Compound  Space group  System  Method  Result
hexagonal InAlN2  P-6m2  -  PBEsol  a 3.555 Å; c lattice constant 4.599 Å; ρ 5.601 g cm⁻³; mean nearest-neighbour distance 2.053 Å
cubic K2SrNiN6O12  Fm-3  under an applied pressure of 1.5 GPa  r2SCAN  magnetization M 0.09 μB per atom
cubic trinickel phosphide (Ni3P)  Pm-3m  -  MS2  electronic DOS in a window of about ±0.2 eV centered on the Fermi energy 1.017 states/eV per atom; average electron speed at the Fermi level 2.188 10⁵ m/s
orthorhombic GaB2P3  Cmc21  +2.4% biaxial strain parallel to (100)  PBEsol  energy relative to the unstrained structure 15.86 meV per atom; half-trace of the in-plane stress tensor (compression negative) 7.376 GPa